Relaxed structures from a DFT study of these cases:
- tricarbonyl(trimethylenemethane)ruthenium adsorbed on a full inhibitor layer of butanethiol (bound by BuSH + OH* → C4H9S* + H2O; 4.1 per nm²) on amorphous MoO3 with 4.1 OH per nm² (a model of molybdenum's native oxide)
- the reaction [C4H9S]* + Ru(tmm)(CO)3 → [C4H9S]Ru(tmm)(CO)2* + CO (Ru(tmm)(CO)3 = tricarbonyl(trimethylenemethane)ruthenium) at a full inhibitor layer of butanethiol (bound by BuSH + OH* → C4H9S* + H2O; 4.1 per nm²) on amorphous MoO3 with 4.1 OH per nm² (a model of molybdenum's native oxide)
- the reaction Ru(tmm)(CO)3 → Ru(tmm)(CO)2* + CO (Ru(tmm)(CO)3 = tricarbonyl(trimethylenemethane)ruthenium) at a full inhibitor layer of butanethiol (bound by BuSH + OH* → C4H9S* + H2O; 4.1 per nm²) on amorphous MoO3 with 4.1 OH per nm² (a model of molybdenum's native oxide)
- tricarbonyl(trimethylenemethane)ruthenium adsorbed on a full inhibitor layer of butanethiol (bound by BuSH + OH* → C4H9S* + H2O; 4.1 per nm²), less one molecule per cell, on amorphous MoO3 with 4.1 OH per nm² (a model of molybdenum's native oxide)
- the reaction O-H* + Ru(tmm)(CO)3 → O-Ru(CO)3(tmm·H)* (Ru(tmm)(CO)3 = tricarbonyl(trimethylenemethane)ruthenium) at a full inhibitor layer of butanethiol (bound by BuSH + OH* → C4H9S* + H2O; 4.1 per nm²), less one molecule per cell, on amorphous MoO3 with 4.1 OH per nm² (a model of molybdenum's native oxide)
- the reaction [C4H9S]* + Ru(tmm)(CO)3 → [C4H9S]Ru(tmm)(CO)2* + CO (Ru(tmm)(CO)3 = tricarbonyl(trimethylenemethane)ruthenium) at a full inhibitor layer of butanethiol (bound by BuSH + OH* → C4H9S* + H2O; 4.1 per nm²), less one molecule per cell, on amorphous MoO3 with 4.1 OH per nm² (a model of molybdenum's native oxide)
- the reaction Ru(tmm)(CO)3 → Ru(tmm)(CO)2* + CO (Ru(tmm)(CO)3 = tricarbonyl(trimethylenemethane)ruthenium) at a full inhibitor layer of butanethiol (bound by BuSH + OH* → C4H9S* + H2O; 4.1 per nm²), less one molecule per cell, on amorphous MoO3 with 4.1 OH per nm² (a model of molybdenum's native oxide)

They can include metastable forms and reference structures, such as a clean host or a free molecule. Learned potentials proposed many of the starting structures, and made any amorphous part.

A slab (C27H52Mo24O73RuS5), relaxed in r2SCAN+rVV10 with the first 43 atoms held:
182
Lattice="13 0 0 -6.5 11.2583 0 0 0 32.5" pbc="T T F"
O -2.151 4.494 6
O -0.95 9.185 7.229
O 8.567 1.091 7.396
Mo -2.117 4.834 7.626
O -1.539 6.527 7.747
O 6.435 5.624 7.984
O 9.152 5.327 8.115
O -0.499 4.087 8.322
O 10.257 3.019 8.43
O 5.813 8.746 8.506
O 2.169 2.164 8.592
O 3.189 4.625 8.637
Mo -1.074 8.255 8.609
O 0.763 7.199 8.722
Mo 8.963 1.84 8.828
O 2.924 8.847 8.979
O 7.749 3.328 9.081
Mo 7.602 5.463 9.164
O -2.623 8.65 9.317
O 4.824 2.537 9.488
Mo 2.947 3.269 9.6
O 0.022 9.267 9.84
O 9.829 0.616 9.915
O -0.38 1.605 9.937
O 7.693 7.056 9.885
Mo 1.635 8.255 9.87
Mo -0.291 3.282 9.985
O -5.095 9.765 10.029
O 7.378 1.193 10.089
Mo 6.277 8.704 10.109
O -2.503 11.09 10.23
Mo 6.331 2.698 10.397
O 1.331 3.843 10.587
O 6.424 4.612 10.554
O -1.199 6.78 10.633
O 5.244 7.024 10.683
O 5.21 9.742 10.908
Mo -3.538 9.984 10.949
O 9.081 5.018 10.977
O -1.529 3.874 11.064
O 2.178 7.141 11.236
O 3.85 4.557 11.278
O 2.118 9.838 11.312
O 2.992 2.057 11.455
Mo 9.02 0.247 11.626
O 9.091 2.446 11.714
Mo 4.896 5.766 11.895
O -2.69 8.601 11.955
O 5.987 2.454 12.057
Mo 9.672 4.048 12.281
Mo -1.51 7.227 12.258
O -4.109 10.897 12.345
O 7.362 8.29 12.358
O 10.304 0.182 12.692
O 0.15 7.728 12.759
O 7.535 0.501 12.879
O -2.144 5.731 12.941
Mo 2.726 1.677 13.134
O 0.807 1.998 13.071
O 6.119 5.115 13.074
O 3.91 6.656 13.096
Mo 1.934 7.024 13.229
O 4.558 0.794 13.464
O 11.079 3.085 13.537
O 8.586 4.391 13.606
O 1.444 5.522 13.825
Mo 6.233 1.185 13.94
O 3.271 3.076 13.894
Mo 7.241 8.397 14.084
Mo -0.562 2.235 14.284
O -1.886 8.02 14.366
O 2.148 8.103 14.516
O 5.802 9.371 14.476
O 6.59 2.839 14.596
O 7.111 6.743 14.781
O 2.247 0.668 14.902
Mo 6.785 4.785 14.888
O -4.36 9.087 14.891
O 11.932 0.662 14.957
O 6.36 0.234 15.357
O 0.019 3.151 15.572
O 5.352 4.877 15.738
O 3.202 10.622 15.685
H -1.582 10.769 15.864
H 3.172 5.85 15.989
Mo -2.274 8.225 16.035
Mo 4.814 10.323 16.007
H 2.462 3.525 16.238
O 7.994 4.724 16.234
O -2.371 10.256 16.166
H 7.656 2.199 16.396
O -3.121 6.574 16.377
Mo -4.355 11.007 16.446
H 1.502 5.837 16.503
S 4.608 8.076 16.598
O -6.063 10.571 16.624
C 2.519 5.604 16.831
O -0.822 8.01 16.855
S 9.871 2.67 17.027
C 2.663 4.12 17.128
H 2.289 8.358 17.066
H 8.394 0.855 17.251
C 8.212 1.931 17.29
Mo 9.638 4.961 17.363
H 5.557 2.174 17.486
H 3.678 3.89 17.463
O 2.418 0.902 17.643
H 7.82 7.084 17.647
C 3.125 7.944 17.639
S -1.083 5.074 17.737
H 1.976 3.78 17.905
H 6.875 8.537 17.853
C 2.894 6.49 18.014
S -3.806 9.021 17.975
S 4.402 11.163 18.144
C 7.73 7.991 18.248
C 5.982 1.854 18.445
H -0.313 2.966 18.37
H 5.939 0.761 18.451
C 7.433 2.331 18.528
H 3.792 6.093 18.503
H 3.292 8.588 18.513
H 7.419 3.418 18.629
H -0.407 9.678 18.575
H 2.099 6.483 18.769
H 0.078 0.535 18.9
O 8.986 5.073 18.904
C -0.69 3.795 18.983
H 6.291 10.071 19.102
H 6.344 5.931 19.243
H 1.295 9.991 19.197
C 5.847 11.057 19.239
C 0.336 9.504 19.341
H 7.918 1.941 19.43
H 4.098 2.098 19.492
H -1.604 3.468 19.476
H 1.094 4.898 19.466
C 5.137 2.42 19.578
H 5.152 3.514 19.558
H 5.408 7.376 19.557
H -1.804 7.935 19.618
C 7.531 7.656 19.718
H 1.526 2.463 19.861
C 6.279 6.805 19.901
C 0.363 4.268 19.976
H 8.404 7.121 20.102
C 0.291 8.273 20.07
H 7.448 8.579 20.304
C -1.022 7.784 20.352
H 5.515 2.105 20.554
C 1.097 3.106 20.639
C 11.942 0.015 20.689
H -0.11 4.898 20.735
H 3.516 10.336 20.687
H 11.512 1.015 20.814
O -3.1 11.082 20.89
H 2.927 4.2 21.002
H -1.133 6.929 21.007
H 2.2 8.618 21.044
H 4.846 9.228 20.982
C -2.089 10.583 21.082
H 0.388 2.49 21.201
C 1.218 8.176 21.154
C 4.468 10.23 21.221
C 6.075 6.355 21.34
H 6.365 11.255 21.282
H 5.16 5.769 21.448
Ru -0.444 9.664 21.434
C 2.205 3.598 21.56
H 6.91 5.734 21.673
H 1.154 7.321 21.818
C 0.611 11.184 21.906
H 2.746 2.765 22.011
H 6.007 7.211 22.017
O 7.77 0.835 22.136
H 1.804 4.217 22.366
C 4.234 10.354 22.719
H 10.366 0.092 22.975
H 3.496 9.63 23.07
C -0.923 9.112 23.202
H 5.159 10.186 23.274
O -1.182 8.745 24.254

A slab (C27H52Mo24O73RuS5), relaxed in r2SCAN+rVV10 with the first 43 atoms held:
182
Lattice="13 0 0 -6.5 11.2583 0 0 0 32.5" pbc="T T F"
O -2.151 4.494 6
O -0.95 9.185 7.229
O 8.567 1.091 7.396
Mo -2.117 4.834 7.626
O -1.539 6.527 7.747
O 6.435 5.624 7.984
O 9.152 5.327 8.115
O -0.499 4.087 8.322
O 10.257 3.019 8.43
O 5.813 8.746 8.506
O 2.169 2.164 8.592
O 3.189 4.625 8.637
Mo -1.074 8.255 8.609
O 0.763 7.199 8.722
Mo 8.963 1.84 8.828
O 2.924 8.847 8.979
O 7.749 3.328 9.081
Mo 7.602 5.463 9.164
O -2.623 8.65 9.317
O 4.824 2.537 9.488
Mo 2.947 3.269 9.6
O 0.022 9.267 9.84
O 9.829 0.616 9.915
O -0.38 1.605 9.937
O 7.693 7.056 9.885
Mo 1.635 8.255 9.87
Mo -0.291 3.282 9.985
O -5.095 9.765 10.029
O 7.378 1.193 10.089
Mo 6.277 8.704 10.109
O -2.503 11.09 10.23
Mo 6.331 2.698 10.397
O 1.331 3.843 10.587
O 6.424 4.612 10.554
O -1.199 6.78 10.633
O 5.244 7.024 10.683
O 5.21 9.742 10.908
Mo -3.538 9.984 10.949
O 9.081 5.018 10.977
O -1.529 3.874 11.064
O 2.178 7.141 11.236
O 3.85 4.557 11.278
O 2.118 9.838 11.312
O 3.013 2.061 11.456
Mo 9.014 0.251 11.627
O 9.077 2.452 11.73
Mo 4.895 5.768 11.892
O -2.714 8.586 11.944
O 5.982 2.45 12.056
Mo 9.668 4.053 12.292
Mo -1.51 7.234 12.257
O 7.278 8.293 12.387
O -4.105 10.886 12.351
O 10.304 0.194 12.688
O 0.15 7.744 12.758
O 7.519 0.49 12.875
O 0.766 1.912 12.937
O -2.135 5.742 12.946
Mo 2.695 1.66 13.121
O 6.125 5.109 13.066
O 3.927 6.673 13.091
Mo 1.96 7.124 13.233
O 4.536 0.826 13.496
O 11.096 3.105 13.529
O 8.595 4.411 13.622
Mo 6.229 1.184 13.944
O 3.148 3.067 13.924
O 1.5 5.689 13.993
Mo 7.157 8.406 14.112
Mo -0.523 2.228 14.212
O -1.897 8.071 14.348
O 2.224 8.327 14.396
O 5.723 9.38 14.531
O 6.605 2.838 14.591
O 7.012 6.754 14.815
O 2.146 0.65 14.878
Mo 6.733 4.788 14.888
O -4.424 9.083 14.893
O 11.96 0.725 15.022
O 6.353 0.238 15.361
O 0.214 3.188 15.381
O 3.179 10.784 15.619
O 5.277 4.836 15.697
H -1.642 10.816 15.864
Mo -2.31 8.274 16.013
Mo 4.746 10.391 16.032
O -2.433 10.298 16.146
O 7.919 4.757 16.264
O -3.17 6.627 16.33
H 3.244 5.869 16.353
Mo -4.428 11.02 16.443
H 7.576 2.259 16.461
S 4.415 8.19 16.728
O 6.873 10.563 16.661
H 1.608 5.472 16.769
H 2.049 8.393 16.798
S 9.834 2.692 16.916
O -0.87 8.055 16.853
H 8.384 0.864 17.154
H 3.045 3.49 17.169
S -1.058 5.01 17.228
C 2.602 5.621 17.202
C 8.211 1.934 17.283
Mo 9.628 4.978 17.269
O 2.361 0.936 17.616
H 7.832 7.065 17.563
C 2.794 8.154 17.563
H 5.565 2.15 17.725
H 0.69 3.588 17.834
C 3.125 4.345 17.843
H 6.836 8.482 17.798
H -0.864 2.756 17.892
S -3.864 9.032 17.953
H 4.179 4.463 18.112
C -0.333 3.666 18.2
C 2.573 6.788 18.191
C 7.702 7.951 18.187
S 4.335 11.182 18.199
H 6.123 0.604 18.331
H 2.795 8.964 18.303
C 6.097 1.676 18.56
C 7.525 2.224 18.604
H 1.607 6.822 18.708
H 7.488 3.3 18.794
H 2.584 4.103 18.764
O 9.154 5.074 18.877
H 3.33 6.63 18.968
H -0.915 9.55 18.971
H 5.454 9.32 19.089
H 6.506 10.74 19.107
H 6.534 5.708 19.183
C 5.499 10.387 19.337
H 8.087 1.776 19.431
H 5.434 7.053 19.37
H -2.247 7.572 19.566
C 7.503 7.568 19.646
C -0.377 3.828 19.706
H 4.304 1.546 19.768
C 6.336 6.597 19.793
C -0.235 9.302 19.775
H 0.692 9.864 19.81
C 5.328 1.916 19.85
H -0.077 1.726 20.004
H -1.418 3.872 20.046
H 0.093 4.775 19.993
H 8.412 7.11 20.044
H 1.396 2.654 20.061
H 5.281 2.984 20.081
H 7.322 8.47 20.242
C -0.253 7.972 20.303
C 0.348 2.663 20.377
C -1.54 7.357 20.357
H 3.009 10.229 20.64
H 5.807 1.414 20.694
C 5.12 10.616 20.793
H -1.647 6.4 20.852
H 11.505 0.427 20.993
H 3.977 8.808 21.002
O -3.81 10.609 21.145
C 6.089 6.193 21.238
C 3.862 9.876 21.232
H 5.236 5.517 21.323
C -2.842 10.04 21.375
H 5.968 10.284 21.403
C 0.565 7.769 21.458
H 1.511 8.291 21.522
H 6.962 5.686 21.656
Ru -1.233 9.08 21.768
C 0.258 2.71 21.895
H 5.885 7.068 21.862
H 0.508 6.819 21.978
H -0.782 2.69 22.23
H 0.775 1.863 22.349
H 0.712 3.625 22.285
C -0.329 10.521 22.639
C 3.581 10.067 22.716
H 2.686 9.533 23.035
H 3.433 11.123 22.951
O 6.749 0.121 23.13
C -1.894 8.208 23.337
H 4.417 9.706 23.319
O -2.276 7.648 24.259

A slab (C27H52Mo24O73RuS5), relaxed in r2SCAN+rVV10 with the first 43 atoms held:
182
Lattice="13 0 0 -6.5 11.2583 0 0 0 32.5" pbc="T T F"
O -2.151 4.494 6
O -0.95 9.185 7.229
O 8.567 1.091 7.396
Mo -2.117 4.834 7.626
O -1.539 6.527 7.747
O 6.435 5.624 7.984
O 9.152 5.327 8.115
O -0.499 4.087 8.322
O 10.257 3.019 8.43
O 5.813 8.746 8.506
O 2.169 2.164 8.592
O 3.189 4.625 8.637
Mo -1.074 8.255 8.609
O 0.763 7.199 8.722
Mo 8.963 1.84 8.828
O 2.924 8.847 8.979
O 7.749 3.328 9.081
Mo 7.602 5.463 9.164
O -2.623 8.65 9.317
O 4.824 2.537 9.488
Mo 2.947 3.269 9.6
O 0.022 9.267 9.84
O 9.829 0.616 9.915
O -0.38 1.605 9.937
O 7.693 7.056 9.885
Mo 1.635 8.255 9.87
Mo -0.291 3.282 9.985
O -5.095 9.765 10.029
O 7.378 1.193 10.089
Mo 6.277 8.704 10.109
O -2.503 11.09 10.23
Mo 6.331 2.698 10.397
O 1.331 3.843 10.587
O 6.424 4.612 10.554
O -1.199 6.78 10.633
O 5.244 7.024 10.683
O 5.21 9.742 10.908
Mo -3.538 9.984 10.949
O 9.081 5.018 10.977
O -1.529 3.874 11.064
O 2.178 7.141 11.236
O 3.85 4.557 11.278
O 2.118 9.838 11.312
O 2.992 2.057 11.456
Mo 9.019 0.249 11.626
O 9.089 2.448 11.716
Mo 4.897 5.764 11.895
O -2.691 8.602 11.956
O 5.988 2.452 12.057
Mo 9.67 4.049 12.284
Mo -1.508 7.23 12.258
O -4.11 10.898 12.344
O 7.355 8.287 12.363
O 10.307 0.184 12.688
O 0.152 7.731 12.758
O 7.534 0.499 12.88
O -2.141 5.734 12.94
Mo 2.727 1.676 13.135
O 0.81 2.005 13.08
O 6.113 5.112 13.082
O 3.911 6.656 13.095
Mo 1.934 7.023 13.226
O 4.559 0.788 13.46
O 11.086 3.093 13.545
O 8.585 4.39 13.607
O 1.443 5.519 13.815
Mo 6.232 1.18 13.94
O 3.282 3.07 13.897
Mo 7.235 8.394 14.089
Mo -0.557 2.243 14.296
O -1.883 8.024 14.367
O 2.147 8.103 14.514
O 5.795 9.368 14.48
O 6.585 2.837 14.599
O 7.098 6.742 14.79
O 2.245 0.664 14.904
Mo 6.777 4.781 14.899
O -4.363 9.083 14.892
O 11.938 0.668 14.964
O 6.36 0.232 15.358
O 0.015 3.163 15.585
O 3.2 10.632 15.675
O 5.35 4.875 15.757
H -1.588 10.769 15.863
H 3.187 5.864 15.998
Mo -2.276 8.225 16.035
Mo 4.808 10.325 16.005
H 2.541 3.545 16.213
O 7.993 4.723 16.239
O -2.374 10.255 16.17
H 7.675 2.217 16.387
H 1.494 5.844 16.429
O -3.119 6.57 16.37
Mo -4.359 11.003 16.448
S 4.58 8.083 16.61
O -6.068 10.567 16.624
C 2.495 5.62 16.809
O -0.826 8.009 16.859
S 9.888 2.679 17.034
H 2.254 8.392 17.019
C 2.632 4.139 17.121
H 8.413 0.857 17.218
C 8.23 1.932 17.279
Mo 9.64 4.966 17.37
H 5.575 2.201 17.466
O 2.411 0.899 17.646
H 3.607 3.924 17.566
H 7.814 7.077 17.631
C 3.069 7.972 17.617
H 1.867 3.781 17.812
S -1.087 5.095 17.783
H 6.868 8.531 17.83
C 2.807 6.524 17.998
S -3.815 9.014 17.975
S 4.392 11.167 18.141
C 7.719 7.984 18.233
H 5.939 0.754 18.388
C 5.992 1.847 18.418
C 7.448 2.307 18.522
H -0.458 2.959 18.482
H 3.672 6.13 18.546
H 3.223 8.619 18.489
H -0.477 9.672 18.611
H 7.445 3.391 18.654
H 1.969 6.536 18.704
H 0.08 0.494 18.901
O 8.975 5.077 18.906
C -0.744 3.843 19.069
H 6.252 10.036 19.105
H 6.308 5.931 19.206
H 1.23 9.995 19.212
C 5.831 11.033 19.239
H 7.923 1.887 19.415
H 1.125 4.843 19.446
C 0.275 9.504 19.369
H 4.106 2.072 19.464
H 5.379 7.38 19.52
C 5.146 2.385 19.563
H 5.169 3.479 19.574
H -1.662 3.607 19.607
C 7.502 7.646 19.7
H -1.854 7.927 19.669
H 1.448 2.415 19.892
C 6.243 6.802 19.868
C 0.378 4.275 20.003
H 8.368 7.106 20.092
C 0.243 8.275 20.102
H 7.418 8.569 20.287
C -1.065 7.781 20.397
H 5.519 2.04 20.531
C 11.927 0.003 20.688
C 1.07 3.09 20.669
H 3.484 10.359 20.685
H 11.514 1.01 20.808
H -0.022 4.954 20.762
O -3.143 11.082 20.925
H 2.957 4.102 20.97
H 4.793 9.228 20.982
H -1.168 6.928 21.055
H 2.159 8.633 21.056
C -2.131 10.585 21.12
C 1.181 8.186 21.178
C 4.433 10.237 21.219
H 0.346 2.518 21.259
C 6.026 6.345 21.303
H 6.347 11.228 21.283
H 5.104 5.768 21.402
Ru -0.486 9.667 21.468
C 2.223 3.541 21.555
H 6.853 5.715 21.638
H 1.128 7.334 21.846
C 0.573 11.188 21.928
H 2.738 2.69 22.002
H 5.961 7.198 21.984
O 7.737 0.837 22.152
H 1.872 4.188 22.363
C 4.199 10.367 22.717
H 10.351 0.112 22.972
H 3.447 9.658 23.068
C -0.946 9.119 23.242
H 5.121 10.181 23.273
O -1.198 8.752 24.296

A slab (C27H52Mo24O73RuS5), relaxed in r2SCAN+rVV10 with the first 43 atoms held:
182
Lattice="13 0 0 -6.5 11.2583 0 0 0 32.5" pbc="T T F"
O -2.151 4.494 6
O -0.95 9.185 7.229
O 8.567 1.091 7.396
Mo -2.117 4.834 7.626
O -1.539 6.527 7.747
O 6.435 5.624 7.984
O 9.152 5.327 8.115
O -0.499 4.087 8.322
O 10.257 3.019 8.43
O 5.813 8.746 8.506
O 2.169 2.164 8.592
O 3.189 4.625 8.637
Mo -1.074 8.255 8.609
O 0.763 7.199 8.722
Mo 8.963 1.84 8.828
O 2.924 8.847 8.979
O 7.749 3.328 9.081
Mo 7.602 5.463 9.164
O -2.623 8.65 9.317
O 4.824 2.537 9.488
Mo 2.947 3.269 9.6
O 0.022 9.267 9.84
O 9.829 0.616 9.915
O -0.38 1.605 9.937
O 7.693 7.056 9.885
Mo 1.635 8.255 9.87
Mo -0.291 3.282 9.985
O -5.095 9.765 10.029
O 7.378 1.193 10.089
Mo 6.277 8.704 10.109
O -2.503 11.09 10.23
Mo 6.331 2.698 10.397
O 1.331 3.843 10.587
O 6.424 4.612 10.554
O -1.199 6.78 10.633
O 5.244 7.024 10.683
O 5.21 9.742 10.908
Mo -3.538 9.984 10.949
O 9.081 5.018 10.977
O -1.529 3.874 11.064
O 2.178 7.141 11.236
O 3.85 4.557 11.278
O 2.118 9.838 11.312
O 3.007 2.062 11.475
Mo 8.99 0.252 11.623
O 9.074 2.464 11.722
Mo 4.908 5.759 11.885
O -2.658 8.637 12.02
O 5.975 2.451 12.053
Mo 9.684 4.049 12.281
Mo -1.483 7.257 12.252
O 7.388 8.311 12.33
O -4.104 10.899 12.339
O 10.276 0.206 12.684
O 0.166 7.756 12.773
O 7.488 0.489 12.851
O 0.784 2.025 12.996
O 6.162 5.1 13.021
O -2.152 5.808 12.981
O 3.953 6.666 13.093
Mo 2.728 1.709 13.161
Mo 2.035 7.265 13.222
O 11.111 3.141 13.511
O 4.52 0.84 13.591
O 8.621 4.399 13.624
O 3.197 3.145 13.896
Mo 6.243 1.171 13.989
Mo 7.239 8.406 14.051
O 2.385 8.671 14.081
Mo -0.549 2.239 14.241
O 1.589 6.024 14.285
O 5.791 9.399 14.388
O 6.627 2.846 14.605
O -1.688 8.259 14.64
O 7.145 6.738 14.679
Mo 6.801 4.777 14.831
O 11.872 0.674 14.874
O 2.071 0.776 14.904
O -4.339 9.06 14.874
O 6.493 0.256 15.382
O 0.06 3.131 15.535
O 5.33 4.92 15.604
O 3.216 10.66 15.716
Mo 4.85 10.345 15.974
Mo -2.514 8.585 16.113
H 0.651 9.215 16.053
O 7.941 4.802 16.245
H 3.199 5.735 16.152
O -3.269 6.783 16.292
O -2.68 10.44 16.264
S 4.821 8.005 16.403
H 2.189 8.467 16.374
H 7.713 2.472 16.512
H 0.738 7.492 16.541
Mo -4.488 11.175 16.496
O 6.787 10.686 16.601
H 2.119 3.508 16.661
C 1.142 8.491 16.697
H 3.869 3.47 16.828
S 10.014 2.892 16.908
H 8.582 1.057 17.066
C 2.954 3.903 17.238
Mo 9.624 5.197 17.234
C 2.991 5.418 17.175
C 8.403 2.112 17.271
H 1.996 5.819 17.395
O -1.372 8.414 17.431
S -1.062 5.333 17.565
H 0.652 10.93 17.643
O 2.185 1.09 17.692
H 7.419 7.206 17.909
H 5.967 3.123 17.952
H 4.991 5.545 17.958
C 4.155 7.53 18.022
C 4.016 6.018 18.125
C 1.147 8.912 18.12
S -4.189 9.15 18.055
S 4.345 11.033 18.133
H 5.914 1.403 18.249
H -0.375 3.168 18.169
H 3.2 8.016 18.157
H 2.858 3.538 18.265
H 6.514 8.649 18.317
C 7.424 8.099 18.538
C 0.891 10.256 18.456
C 6.301 2.346 18.65
C 7.829 2.345 18.664
C -0.651 4.033 18.784
O 9.042 5.326 18.808
H 4.822 7.927 18.789
H -0.211 0.884 18.906
H 1.196 6.908 18.879
H 8.159 3.307 19.06
H 1.328 4.806 19.123
H 3.742 5.783 19.165
C 1.188 7.95 19.163
H 6.447 10.416 19.152
C 5.757 11.253 19.248
H 1.354 10.705 19.327
H 8.216 1.59 19.357
H -1.549 3.781 19.35
Ru -0.762 9.003 19.358
C -2.099 10.421 19.579
C 0.488 4.428 19.709
H 6.599 5.838 19.787
O 3.808 0.062 19.948
H 1.338 2.462 19.861
H 4.621 2.63 19.992
C 5.711 2.616 20.025
C 7.564 7.739 20.015
H 1.712 8.171 20.088
H 8.574 7.364 20.183
C -1.687 7.547 20.215
H 6.054 3.58 20.41
H 0.163 5.235 20.373
C 0.972 3.242 20.538
C 6.586 6.672 20.496
H 5.562 7.059 20.5
H 3.737 9.885 20.543
H 7.466 8.648 20.623
C 11.751 0.144 20.677
H 11.068 1 20.736
H 6.012 1.849 20.746
O -2.119 6.688 20.829
H 2.918 4.087 20.97
C -0.108 9.546 20.999
H 0.128 2.814 21.09
H 5.262 9.315 21.187
C 4.559 10.156 21.216
H 12.612 0.388 21.31
C 2.076 3.643 21.507
H 7.942 5.715 21.882
C 6.948 6.169 21.886
O 0.315 9.888 22.007
H 2.455 2.783 22.061
H 1.717 4.379 22.231
H 6.236 5.421 22.24
H 6.958 6.988 22.611
C 4.027 10.343 22.629
H 3.297 11.155 22.667
H 3.536 9.44 22.996
H 4.833 10.59 23.324

A slab (C20H46Mo24O70S5), relaxed in r2SCAN+rVV10 with the first 43 atoms held:
165
Lattice="13 0 0 -6.5 11.2583 0 0 0 30" pbc="T T F"
O -2.151 4.494 6
O -0.95 9.185 7.229
O 8.567 1.091 7.396
Mo -2.117 4.834 7.626
O -1.539 6.527 7.747
O 6.435 5.624 7.984
O 9.152 5.327 8.115
O -0.499 4.087 8.322
O 10.257 3.019 8.43
O 5.813 8.746 8.506
O 2.169 2.164 8.592
O 3.189 4.625 8.637
Mo -1.074 8.255 8.609
O 0.763 7.199 8.722
Mo 8.963 1.84 8.828
O 2.924 8.847 8.979
O 7.749 3.328 9.081
Mo 7.602 5.463 9.164
O -2.623 8.65 9.317
O 4.824 2.537 9.488
Mo 2.947 3.269 9.6
O 0.022 9.267 9.84
O 9.829 0.616 9.915
O -0.38 1.605 9.937
O 7.693 7.056 9.885
Mo 1.635 8.255 9.87
Mo -0.291 3.282 9.985
O -5.095 9.765 10.029
O 7.378 1.193 10.089
Mo 6.277 8.704 10.109
O -2.503 11.09 10.23
Mo 6.331 2.698 10.397
O 1.331 3.843 10.587
O 6.424 4.612 10.554
O -1.199 6.78 10.633
O 5.244 7.024 10.683
O 5.21 9.742 10.908
Mo -3.538 9.984 10.949
O 9.081 5.018 10.977
O -1.529 3.874 11.064
O 2.178 7.141 11.236
O 3.85 4.557 11.278
O 2.118 9.838 11.312
O 2.993 2.059 11.456
Mo 9.02 0.248 11.626
O 9.091 2.447 11.714
Mo 4.898 5.764 11.894
O -2.686 8.608 11.967
O 5.986 2.453 12.057
Mo 9.673 4.048 12.283
Mo -1.507 7.232 12.258
O -4.113 10.899 12.341
O 7.362 8.282 12.355
O 10.307 0.183 12.688
O 0.153 7.732 12.757
O 7.534 0.501 12.878
O -2.144 5.74 12.943
Mo 2.724 1.678 13.135
O 0.809 2.009 13.073
O 6.115 5.112 13.079
O 3.91 6.654 13.095
Mo 1.934 7.018 13.223
O 4.555 0.79 13.461
O 11.088 3.099 13.54
O 8.587 4.387 13.606
O 1.439 5.512 13.806
Mo 6.23 1.181 13.938
O 3.276 3.072 13.899
Mo 7.236 8.39 14.08
Mo -0.555 2.247 14.292
O -1.86 8.022 14.402
O 2.142 8.096 14.513
O 5.79 9.357 14.465
O 6.582 2.839 14.597
O 7.099 6.739 14.787
O 2.235 0.665 14.899
Mo 6.776 4.781 14.895
O -4.367 9.085 14.881
O 11.941 0.668 14.951
O 6.359 0.231 15.352
O 0.022 3.164 15.582
O 3.199 10.628 15.635
O 5.349 4.874 15.754
H -1.599 10.78 15.87
H 3.201 5.856 16.019
Mo 4.803 10.316 15.982
Mo -2.253 8.237 16.069
O 7.994 4.725 16.233
O -2.388 10.265 16.167
H 2.633 3.53 16.262
H 7.69 2.261 16.375
H 1.494 5.797 16.38
O -3.098 6.576 16.4
Mo -4.373 10.999 16.44
S 4.547 8.081 16.606
O -6.08 10.552 16.606
C 2.483 5.615 16.807
O -0.809 8.055 16.907
H 2.214 8.403 16.927
S 9.925 2.686 16.98
H 8.472 0.844 17.055
C 8.283 1.907 17.214
C 2.646 4.145 17.162
Mo 9.639 4.958 17.367
O 2.381 0.895 17.642
H 5.623 1.958 17.564
H 7.819 7.077 17.569
C 3.003 7.998 17.567
H 3.597 3.968 17.674
H 1.846 3.775 17.806
S -1.092 5.104 17.808
H 6.855 8.514 17.794
C 2.72 6.562 17.981
S -3.831 9.015 17.98
S 4.382 11.171 18.112
C 7.707 7.967 18.192
H 6.199 0.469 18.287
C 6.136 1.551 18.444
H 3.128 8.67 18.425
C 7.543 2.151 18.514
H -0.44 2.96 18.476
H 3.549 6.191 18.595
H 1.837 6.596 18.631
H 7.455 3.223 18.708
H 0.046 0.534 18.897
O 8.95 5.019 18.895
H 6.278 10.061 19.043
C -0.746 3.832 19.069
H 6.313 5.871 19.077
C 5.821 11.037 19.209
H 8.102 1.722 19.354
H 1.135 4.798 19.464
H 5.358 7.285 19.463
H 4.302 1.458 19.595
H -1.665 3.576 19.597
C 7.477 7.587 19.646
C 5.313 1.857 19.688
H 5.233 2.937 19.842
C 6.236 6.71 19.779
H 1.354 2.371 19.982
C 0.358 4.271 20.02
H 8.35 7.059 20.037
H 7.362 8.492 20.254
H 5.772 1.428 20.583
H 3.586 10.056 20.598
C 1 3.085 20.735
H -0.046 4.984 20.746
C 5.403 11.204 20.662
H 11.398 0.91 20.796
H 2.935 4.007 21.002
H 5.014 9.12 20.991
C 6.04 6.181 21.192
C 4.516 10.078 21.177
H 0.25 2.563 21.339
H 5.13 5.584 21.272
H 6.321 11.249 21.259
H 6.882 5.552 21.488
C 2.17 3.516 21.608
H 5.966 6.999 21.914
H 2.636 2.663 22.104
H 1.851 4.222 22.379
C 4.197 10.217 22.658
H 3.677 11.157 22.86
H 3.56 9.404 23.007
H 5.109 10.209 23.258
